Calculated properties

## (100) tetragonal zircon BiVO₄ surface, 11.0 Å thick layer
PET-OMat-S+D3(BJ) (machine-learned potential) results
surface energy γ: 0.5 J/m^2

## Mg5LaY2 (I4/mmm), (100) surface, 10.6 Å film
HSE06 results
remark: doubtful: it includes the strain energy of another functional's geometry
surface energy γ: 1.0 J/m^2

## (100) monoclinic CrRu₂ surface (No. 12), 9.3 Å thick layer
r2SCAN results
surface energy γ: 2.9 J/m^2

## ZrB12 (Fm-3m), (001) surface, 3.7 Å film
PBEsol results
surface energy γ: 3.9 J/m^2